Within r2SCAN+D3(BJ), Hf4TiSe10 (P-3m1) is found to have a unit-cell edge length a of 3.716 Å and a cell length c of 30.82 Å.
Ruthenium substituting for tungsten (RuW) (4-fold site) in monoclinic La2W3O12 (C2/c) (1-in-6 replacement) was studied in r2SCAN, where its total magnetic moment per cell equals 2 Bohr magnetons and its largest atomic spin magnetic moment equals 0.897 Bohr magnetons.
trigonal Hf6CN (P312) was studied in HSE06, where its calculated band-gap energy equals 0.0 eV.
The (010) surface of Sc6PtCu5 (Cmmm) (13.6 Å film) was studied in r2SCAN, where its D(E) averaged from about 0.2 eV below to about 0.2 eV above E_F equals 0.739 states/eV per atom.
Within PBEsol, the (001) monoclinic LaBiO4 surface (C2/c) (6.2 Å thick) is found to have an IP of 5.5 eV.
Within r2SCAN, the (010) orthorhombic NiSi surface (Pmmn) (9.8 Å thick) is found to have a specific surface energy of 1.8 J m-2.
Within PBEsol, rhombohedral SrNi2Ge (R-3m) is found to have a D(E) averaged from about 0.2 eV below to about 0.2 eV above E_F of 0.631 states/eV per atom and a Fermi velocity averaged over the Fermi surface of 4.894 10⁵ m/s.
Within BEEF-vdW, the (001) surface of FeCo4Ni7 (P-1) (12.0 Å film) is found to have a work function φ of 5.2 eV.
Selenium substituting for tellurium (SeTe) (site 2 of 3) in orthorhombic BaLaCuTe3 (Pnma) (Se doping level: 4.17%) was studied in HSE06, where its unit-cell edge length a equals 11.89 Å, its lattice constant b equals 4.541 Å, its cell length c equals 14.92 Å, its ⟨d_NN⟩ (dopant site, 2-fold coordination) equals 2.606 Å and its ΔV_atom/V_atom equals -1.033 %.
Within r2SCAN, tetragonal Fe3Ni (I4/mmm) is found to have a unit-cell edge length a of 3.460 Å and a cell length c of 7.802 Å.
the (001) monoclinic LiBeN surface (P2_1/c) (7.1 Å thick) was studied in N12, where its calculated band-gap energy equals 1.4 eV.
Within B3LYP, CdSiP2 (I-42d) is found to have a calculated widest gap in the density of states around E_F of 2.678 eV and a calculated electronic gap between occupied and empty levels of 2.678 eV. In experiments on CdSiP2 (I-42d), the band gap is 2.2 eV.